Computed values

Within CHGNet 0.3.0 (machine-learned potential), T′-lanthanum cuprate (I4/mmm, #139) (under biaxial strain of -1.5% in the (100) plane) is found to have a strain energy of 2.833 meV/atom and a direction-averaged in-plane stress σip (positive for tension) of -2.080 GPa.

CaO (P63/mmc) (+1.5% biaxial strain in the (0001) plane, other dimensions held) was studied in PBEsol, where its strain energy equals 5.144 meV/atom and its direction-averaged in-plane stress σip (positive for tension) equals 3.954 GPa.

Ga2Al5As2Sb5 (R3m) (+2.4% uniaxial strain along [0001]) was studied in PBEsol, where its strain energy equals 4.810 meV/atom and its uniaxial stress σ (positive in tension) equals 2.370 GPa.

ZnO (F-43m) (-0.8% uniaxial strain along [110]) was studied in LDA, where its strain energy equals 0.264 meV/atom and its uniaxial stress σ (positive in tension) equals -0.914 GPa.

Within PBEsol, La1 Li1 S1 Te1 (R-3m, #166) (under biaxial strain of +0.75% in the (10-10) plane) is found to have a strain energy of 0.617 meV/atom and a direction-averaged in-plane stress σip (positive for tension) of 0.490 GPa.

barium disilicide (P4₃32, #212) (under biaxial strain of +2% in the (111) plane) was studied in MACE-MPA-0 (machine-learned potential), where its strain energy equals 6.559 meV/atom and its direction-averaged in-plane stress σip (positive for tension) equals 1.990 GPa.

wurtzite boron phosphide (under uniaxial strain of -0.8% in the [11-20] direction) was studied in PBEsol, where its strain energy equals 0.955 meV/atom and its uniaxial stress σ (positive in tension) equals -3.282 GPa.

Al3 As1 Ga1 N3 (Pm, #6) (uniaxially strained by +1.6% along [100], zero transverse strain) was studied in HSE06, where its strain energy equals 3.060 meV/atom and its uniaxial stress σ (positive in tension) equals 4.644 GPa.

Within PBEsol, Ag2 Ba2 F2 Se1 Te1 (P4mm, #99) (under biaxial strain of +3% in the (100) plane) is found to have a strain energy of 11.25 meV/atom and a direction-averaged in-plane stress σip (positive for tension) of 2.548 GPa.

Within EAM (force field), Co2 Ni1 Pt1 (I4/mmm, #139) (under biaxial strain of -3% in the (100) plane) is found to have a strain energy of 12.07 meV/atom and a direction-averaged in-plane stress σip (positive for tension) of -6.002 GPa.

Within PBEsol, ordered Cs₀.₅Rb₀.₅AlS₂ (C2, #5) (under uniaxial strain of -1% in the [010] direction) is found to have a strain energy of 0.174 meV/atom and a uniaxial stress σ (positive in tension) of -0.194 GPa.

ordered In₀.₅Al₀.₅P₀.₅As₀.₅ (P3m1, #156) (shear strain of +4.5% between the [1-100] and [0001] directions) was studied in PBEsol, where its strain energy equals 4.153 meV/atom and its τ equals 1.226 GPa.